Calculated properties

Q: What does r2SCAN with HSE06 band edges give for a Nb atom occupying a Ti lattice site (Nb_{Ti}) in Ca₂O₈Ti₃ [C2/m, #12] (site multiplicity 4, Wyckoff letter h, frac. coords 0 0.27 0.5) (remark: further charges may be stable)?
A: The unpaired electron count at charge +1 is 0.00 and the unpaired electron count at charge 0 is 1.

Q: What does r2SCAN+U give for the (100) MoO₅S surface [P-1, #2] (S termination above O, from the bulk band edges)?
A: The valence band maximum below the vacuum level is 5.97 eV.

Q: What does r2SCAN with HSE06 band edges give for a Mg atom occupying an Al lattice site (Mg_{Al}) in α-strontium aluminate (2a position with (x, y, z) = (0.29, 0.66, 0.81))?
A: The (0/−) CTL above the VBM is 1.39 eV and the (0/−) CTL below the CBM is 4.56 eV.

Q: What does r2SCAN give for the (001) K₃NpO₄(OH)₂·2H₂O surface [P2₁/c, #14] (O₂H termination above H)?
A: The perpendicular relaxation of the outermost oxygen atoms away from the slab's central plane is -0.04 Å and the perpendicular relaxation of the outermost hydrogen atoms away from the slab's central plane is 0.07 Å.

Q: What does r2SCAN give for the (100) NiPt₃ surface [P4/mmm, #123] (half a layer of NiPt termination above 2 Pt)?
A: The surface energy is 2.03 J m⁻².

Task: estimate the r2SCAN with HSE06 band edges result for Sr2GaTaO6 [I4/m].
Answer: p-type pinning level above the valence band edge 1.59 eV and depth of the n-type pinning level below EC 1.44 eV

Task: estimate the r2SCAN+rVV10 with HSE06 band edges result for a vacant S site (Va_{S}) in Ga₂MgS₂Se₂ [R-3m, #166] (under the most favorable growth conditions for the defect) (remark: further charges may be stable).
Answer: formation energy E_f of the defect with charge +2 for a Fermi level at the top of the valence band -0.68 eV, formation energy E_f of the defect with charge +1 for a Fermi level at the top of the valence band 0.13 eV and formation energy E_f of the defect with charge 0 for a Fermi level at the top of the valence band 0.98 eV

Q: What does r2SCAN give for a random solid solution of HfₓZr₁₋ₓC (x = 0.233) [Fm-3m, #225]?
A: The volume is 12.9 Å^3/atom.

Q: What does HSE06 give for an Al atom occupying a Si lattice site (Al_{Si}) in β-silicon nitride (remark: further charges may be stable)?
A: The PL band width W(300 K) for electron capture by the 0 state is 0.66 eV.

Task: estimate the HSE06 result for a complex of a C interstitial and a substitutional Si dopant (Cᵢ–Si_{C}) in carbon [Fd-3m, #227] (remark: shallow levels aren't counted).
Answer: highest stable q 1 e and lowest stable net charge -2 e

Task: estimate the r2SCAN+rVV10 result for AsSe₂Te [P1, #1].
Answer: distance of closest approach between atoms of different layers 3.47 Å

Task: estimate the HSE06 result for a complex of a Ge atom occupying a Ga lattice site and a Be atom occupying a Ga lattice site (Ge_{Ga}–Be_{Ga}) in hexagonal gallium(III) nitride (remark: shallow levels aren't counted).
Answer: sole stable charge state q 0 e